Within DFT-r2SCAN, heavily doped GaAs (F-43m) with 1.56% substitution of As by Ge ([Ge] = 3.4×10²⁰ cm⁻³) (regularly spaced neutral dopants, constrained to the pristine r2SCAN cell, no SO coupling) (remark: not checked against measurements) is found to have an Ec(L) − E_CBM in the undoped host of 0.410 eV and a shift of the L-point conduction band valley relative to EC after doping of -0.010 eV.